DFT results

crystal  symmetry  theory  heat of formation [eV atom⁻¹]
Ba2Ir9Al9  P4/nmm  r2SCAN+rVV10  -0.9
SrLaSbO  P4/nmm  r2SCAN+rVV10  -2.4
Nb4BS4  I4/mcm  DFT-r2SCAN  -1.0
KAgAl3  I4mm  DFT-r2SCAN  0.1
BaFeSi3O9  Ama2  r2SCAN+U  -2.8
BaBeTe2  I4/mcm  r2SCAN+rVV10  -1.1
Sr6Bi2Mg2Te5  R-3m  r2SCAN+rVV10  -1.6
NbPd3  P6_3/mmc  DFT-PBEsol  -0.4